First-principles data

According to HSE06, a (001)-oriented surface of SrCaCrF7 (Pnma) (Ca-terminated, with 2 F beneath, from the bulk band edges) has an electron affinity (EA) of 0.50 eV.

According to r2SCAN, SrNb2V2O11 (Cm) has an energy above the convex hull of 0.0 meV per atom, a cohesion energy of 6.32 eV per atom and a mass density of 3.86 g/cm3.

At the r2SCAN with HSE06 band edges level, C on O's site in PdB2O4 (I-42d) (site 16e at 0.07 0.66 0.25, in the growth that favours it most) (remark: further charges may be stable) shows an E_form (E_F at midgap) of 6.18 eV.

At the r2SCAN with HSE06 band edges level, a missing Ge atom (v_Ge) in Ga2GeO5 (Cmcm) shows a double acceptor level (-2/-1) above E_v of 2.78 eV, a double acceptor level (-2/-1) below E_c of 1.77 eV, a transition level (-4/-3) above E_v of 3.60 eV and a transition level (-4/-3) below E_c of 0.95 eV.

At the r2SCAN+rVV10 level, a (100)-oriented surface of Ba2ScInS5 (Cmc2_1) (Ba2ScInS5-terminated, with Ba2ScInS5 beneath) shows a scalar surface stress ½ Tr f (positive if tensile) of 0.1 N/m.

According to HSE06, a (10-10)-oriented surface of Ba2CrNbO6 (P6_3/mmc) (terminated by 2 O, with half a plane of Ba2Cr4O2 and 4 O beneath, from the bulk band edges) has an electron affinity (EA) of 2.07 eV.

At the r2SCAN with HSE06 band edges level, substitutional As on the S site (As_S) in RhSnS (P2_1/c) (in the growth that favours it most) shows a defect formation energy at the valence band maximum (q = 0) of 1.12 eV and a defect formation energy at the valence band maximum (q = -1) of 1.12 eV.

At the r2SCAN+rVV10 with HSE06 band edges level, LaBi3Te6 (P2_1/m) shows a p-type Fermi-level pinning energy relative to the valence band maximum of 0.10 eV and an n-type Fermi-level limit below the conduction band edge of 0.28 eV.

According to r2SCAN, a neutral S vacancy in AgS2O6F2 (P21/c) (site 4e at 0.15 0.22 0.33, S-rich) has a formation energy of the unrelaxed defect of 13.62 eV and a ΔM_net of 0.0 μB.

According to r2SCAN, a (001)-oriented surface of Ba5Sn3 (I4/mcm) (terminated by half a plane of Sn, with 2 Ba beneath) has a surface energy of 0.53 J m⁻².

According to r2SCAN with HSE06 band edges, a missing O atom (v_O) in CaAg2O4 (I4_1/a) (in equilibrium with the phases into which the crystal would decompose) has a defect formation energy at the valence band maximum (q = +2) of -0.80 eV, a defect formation energy at the valence band maximum (q = +1) of -0.08 eV, a defect formation energy at the valence band maximum (q = 0) of 1.21 eV, a defect formation energy at the valence band maximum (q = -1) of 3.49 eV and a defect formation energy at the valence band maximum (q = -2) of 6.71 eV.

At the r2SCAN level, a (110)-oriented surface of tetragonal spinel lithium zinc niobate (terminated by half a plane of Zn, with Li2O2 beneath, from the bulk band edges) shows an electron affinity (EA) of 3.32 eV.